Compound, Symmetry, Case, Method, Result
pyrochlore Bi2Ir2O7(100) surface, -, "terminated by a half-occupied layer of Bi2Ir2, with O beneath", r²SCAN, displacement of surface bismuth atoms away from the middle of the slab -0.27 Å; displacement of surface iridium atoms away from the middle of the slab -0.75 Å
Se2Te(100) surface, #12, "Se-terminated, with Te beneath", r2SCAN+rVV10, displacement of surface selenium atoms away from the middle of the slab 0.01 Å
B10H4K4O19(11-1) surface, #15, "K-terminated, with a half-occupied layer of K2H2 and O beneath", r²SCAN, displacement of surface potassium atoms away from the middle of the slab -0.51 Å
AuBaFSe(111) surface, #67, "terminated by a half-occupied layer of Au, with Se beneath", r²SCAN, displacement of surface gold atoms away from the middle of the slab 0.09 Å
Cl2O3RbSeY(010) surface, #2, "O-terminated, with Cl beneath", r²SCAN, displacement of surface oxygen atoms away from the middle of the slab 0.04 Å
BiIrO4(100) surface, #14, "O-terminated, with Bi beneath", r²SCAN, displacement of surface oxygen atoms away from the middle of the slab -0.03 Å
AuCuSc2(111) surface, #225, "terminated by a half-occupied layer of Cu, with Sc beneath", r²SCAN, displacement of surface copper atoms away from the middle of the slab -0.50 Å
Sr2Ta2O7, Cmcm, "(100) surface, ending in Sr2Ta2O7 over Sr2Ta2O7", r²SCAN, displacement of surface strontium atoms away from the middle of the slab -0.13 Å; displacement of surface tantalum atoms away from the middle of the slab -0.12 Å